Computed values

hcp niobium metal (P6$_{3}$/mmc, No. 194), without spin polarization by DFT (r2SCAN) → heat of formation 0.31 eV/atom
Ba$_{3}$Y$_{2}$P$_{4}$ (C2/m, No. 12) by DFT (r2SCAN) → heat of formation -1.43 eV/atom
Cr$_{2}$GaGe (P2$_{1}$/m, No. 11) by DFT (r2SCAN) → heat of formation 0.07 eV/atom
Mn3FeB2 (Fmm2) by DFT (r2SCAN) → heat of formation -0.21 eV/atom